First-principles data

Crystal & Symmetry & System & Functional & Remark & Result \\
\hline
Rh in place of one Ru atom in the top plane of the Ru(10-11) surface & - & - & r2SCAN+rVV10 on rescaled rev-vdW-DF2 geometries & the same calculation in rev-vdW-DF2 missed its lab check on pure metals & substitution energy (Rh taken from solid Rh, Ru returned to solid Ru) -0.44 eV; segregation energy (from the like site 4.4 Å deep, negative if this site is favored) -0.42 eV \\
gaseous InMe(OH) & - & name: hydroxo(methyl)indium & G0W0@ωB97X-D3(BJ)//ωB97X-D3(BJ) & not checked against measurements & binding energy of occupied level 13 (counted from the highest, with levels of like energy grouped) 29.2 eV \\
tetragonal TaAs & I4_1md & freestanding 1.17 nm (001) film, 8-atomic-layer slab, asymmetric termination, ordered N adsorption on the Ta-terminated top side at a coverage of 8.4 × 10¹⁴ atoms/cm² & RPBE on rescaled r2SCAN geometries & - & density of states at the Fermi level (per atom of the conductor) 0.432 states/(eV atom) \\
monoclinic HfO2 & P21/c & Ba on Hf's site next to interstitial H, charge -1, atom: O with 2 Hf at 1.94 to 2.05 Å and 1 Ba at 2.38 Å, 2.4 Å from the defect & r2SCAN & - & Bader charge of O (ground state) -1.28 e; change in the Bader charge of O (from the perfect crystal) 0.01 e \\
2H-WS2 (P63/mmc) with Mn on 4.17% of the W sites (7.7×10²⁰ cm⁻³) & - & bulk layered crystal, periodic array of neutral dopants, at the undoped r2SCAN+rVV10 lattice, site symmetry mm2, no spin-orbit coupling & LAK on r2SCAN+rVV10 geometries & not checked against measurements & computed band gap of the undoped host 1.193 eV \\
amorphous SiO2 with 4.1 OH per nm² & - & band of the Si-N stretch of N bonded to two C and Si (mixed with the skeletal bend at Si bonded to two C, N and O; skeletal bend at N bonded to two C and Si; one mode per cell) at the reacting site after the step O-H* + SiMe3(NC4H8) → O-SiMe2(NC4H8)* + CH4, 1.5 nm² cell & r2SCAN+rVV10 & one small patch, and a learned potential made the glass; the product may have lower forms & mean length of the stretching bonds 1.765 Å; Cartesian force constant between the bond's two atoms (along the bond) 15.9 eV/Å² \\
hexagonal La2O3 & P-3m1 & O-site vacancy, charge -2, spin 1, on the O site with 4 La at a mean 2.39 Å, about C3v symmetry, nucleus: O with 4 La at 2.35 to 2.48 Å, 8.49 Å from the atom with the most spin & HSE06 & - & net p spin on the atom (in its PAW sphere) -0.001 electrons \\
zinc-blende GaAs & F-43m & Ga-Ga pair (Ga_As–Ga_As), charge 0, spin 1, about Cs symmetry, nucleus: Ga with 3 As at 2.44 to 2.52 Å and 1 Ga at 2.56 Å, 2.56 Å from the atom with the most spin, mean of 2 alike & DD-PBE0 on HSE06 geometries & the ground state is unsure & net spin on the atom (in its Voronoi cell) 0.029 electrons \\
Ga2Te3 monolayer in the α-In2Se3 structural family & - & polar starting point (bottom metal in tetrahedra, top metal in octahedra), relaxed & PBEsol & not checked against measurements; the polar form is unstable; another form is lower than the polar one & lattice constant 4.075 Å; thickness between its outer atomic planes 6.88 Å; height of the middle anion above the metals' mean 0.431 Å; out-of-plane 2D polarization (positive upward) -7.04 pC/m; electrostatic potential step (vacuum above minus below) -0.795 V \\
the reaction Si2Cl6* → 2 SiCl3* on Si-terminated C54-TiSi2(111) precovered with 8.8 Si per nm² & - & 1.36 nm² cell & harmonic transition-state theory on r2SCAN+rVV10//rev-vdW-DF2 & the same calculation in rev-vdW-DF2 missed its lab check on clean surfaces' barriers; DFT didn't follow the whole path & log10 of the forward rate constant in s⁻¹ (200 °C) -0.3; log10 of the forward rate constant in s⁻¹ (300 °C) 2.0; log10 of the forward rate constant in s⁻¹ (400 °C) 3.7; log10 of the backward rate constant in s⁻¹ (300 °C, per site at unit coverages) -8.4; log10 of the reaction probability per collision from the gas (300 °C) -10.7 \\
Ge dangling bond (backed by two Si and one Ge) with added SH near the interface of SiO2 on relaxed Si0.25Ge0.75(001) & - & at a depth of 1.4 Å in the Si0.25Ge0.75 from interface 1 & HSE06 & one site in one model; the site was built around H, so may be tight; a lower structure may be missing; its depth differs with its charge; not checked against measurements & binding energy (positive if bound) relative to a free SH radical (charge 0 before and after) 1.97 eV; binding energy (positive if bound) relative to a free SH radical (Fermi level at the VBM of Si0.25Ge0.75) 1.97 eV; binding energy (positive if bound) relative to a free SH radical (Fermi level at mid-gap of Si0.25Ge0.75) 1.97 eV; binding energy (positive if bound) relative to a free SH radical (Fermi level at the CBM of Si0.25Ge0.75) 1.65 eV \\
reaction Ir(cod)Cp(g) + 69/4 O2(g) → Ir(s) + 13 CO2(g) + 17/2 H2O(g) & - & cod: 1,5-cyclooctadiene & ωB97M(2) with measured sublimation enthalpies & the same calculation in ωB97M-V missed its lab check & reaction enthalpy at 298 K -74.40 eV \\
the reaction SiHCH3* → CH3* + SiH* on Si-terminated Mo5Si3(110) & - & - & harmonic transition-state theory on RPBE//rev-vdW-DF2 & - & log10 of the forward rate constant in s⁻¹ (200 °C) -4.7; log10 of the forward rate constant in s⁻¹ (300 °C) -1.7; log10 of the forward rate constant in s⁻¹ (400 °C) 0.4; log10 of the backward rate constant in s⁻¹ (300 °C, per site at unit coverages) 2.3 \\
polar o-Hf0.5Zr0.5O2 with 6.25% of the cations replaced by Pr and 1.56% of the O sites left vacant as compensation & - & stress-free, Hf15Zr15Pr2O63 SQS supercell, one configuration & HSE06 & not checked against measurements & Hill bulk modulus 199 GPa; Hill shear modulus 101 GPa \\
hexagonal TaB2 & P6/mmm & Ru interstitial defect & r2SCAN & not checked against measurements; the ideal crystal is unstable in this method; it pushes an atom of B off its site & solution energy (against bulk Ru) 6.21 eV \\
O vacancy with added S near the amorphous Al2O3/amorphous InGaZnO4 interface & - & 0.7 Å into the a-InGaZnO4 from interface 2 & r2SCAN & one site in one model; a lower structure may be missing; the passivant doesn't stay bonded at the defect; includes a wider rearrangement of the stack; an unsure charge correction; its depth differs with its charge; not checked against measurements & passivation reaction energy (negative if exothermic) exchanging atoms with orthorhombic S8 (Fermi level at mid-gap of amorphous InGaZnO4) -2.81 eV; passivation reaction energy (negative if exothermic) from H2S, releasing H2 (Fermi level at mid-gap of amorphous InGaZnO4) -2.53 eV \\
cubic Al & Fm-3m & randomly distributed F_Al substitutional defects, 2.9 defects per 100 lattice sites & PBEsol & many defects may have changed form on relaxing & root-mean-square displacement of the atoms from their lattice sites 0.27 Å; largest principal strain against the perfect crystal at equal volume (in any cell, uncertain by up to 2 points) 0.7 % \\
H_i defect in amorphous In-W-Zn oxide, cation ratio In:W:Zn = 3:1:2 & - & number of atoms: 155, sample index: 3, Fermi level: CBM, reference: ½H2 & DD-PBE0 & a learned potential made the glass; the activation energy is too high, to judge by measurements on In-Ga-Zn oxides & lowest formation energy plus long-range migration barrier (charge +1) 0.88 eV \\
ZrCl4 adsorbed on zinc-blende ZnS(110), with one H2S for each top Zn, a third of them split into SH and H & - & coverage 0.82 per nm², reacted: its Zr on 2 S, 1 of its Cl on 1 Zn, H2S came loose from the slab, and in the surface 1 S-Zn and 1 S-H bonds opened and 1 S-H bond formed & ωB97M-V//r2SCAN+rVV10 & not checked against measurements; other products may be lower & reactive adsorption energy from the gas (negative if exothermic) -1.49 eV \\
m-Hf0.5Zr0.5O2 (111) slab in vacuum (P21/c, 6 cation layers) & - & alternating Hf and Zr layers, bare, 1 Sr and 1 V_O per 49 Å² cell with Sr substituted for Hf, dopants in the second cation layer & one-shot HSE06 on r2SCAN+rVV10 orbitals and geometries & the same calculation in r2SCAN+rVV10 missed its lab check & segregation energy from the film's middle (negative if favorable) -1.445 eV per Sr \\
trigonal Nb2N & P-31m & Ir substituting for N, lowest-energy inequivalent site & r2SCAN & - & Bader charge of Ir -1.93 e; magnetic moment of Ir 0 μB; relaxation volume 16.9 Å³; shortest Ir-Nb distance 2.34 Å \\
amorphous In-Ga-Zn-O (In:Ga:Zn = 5:1:6) & - & O atom (bonded to 1 In and 3 Zn; 3.30 Å from the defect) at an O vacancy with one H 2.4 Å away (charge -1; as H on metal; the missing O was bonded to 1 In and 2 Zn; the metals nearest to the vacant site are Zn at 1.5 Å, Zn at 1.6 Å, In at 2.4 Å, Zn at 2.8 Å and Zn at 2.9 Å) & r2SCAN & such values missed their lab check; a learned potential made the glass; it may ionize in a larger cell; metals trap two of the electrons, and in HSE06 such forms are almost never as stable as charge +1 & quadrupole coupling C_Q of ¹⁷O 1.72 MHz; field-gradient asymmetry η 0.56 \\
additional cobalt atom in the amorphous Al3O3N matrix & - & charge state 0, averaged over cells & PBEsol on r2SCAN geometries & not checked against measurements; a learned potential made the glass; a lower path may be missing; charge or spin leaves the guest in some cells & barrier to migrate 10 Å from its lowest site 2.01 eV \\
NMe3 adsorbed on bare monoclinic ZrO2(-111) & - & molecularly adsorbed at 0.75 per nm² & RPBE-D3//r2SCAN+rVV10 & - & adsorption energy (negative if bound) -1.27 eV \\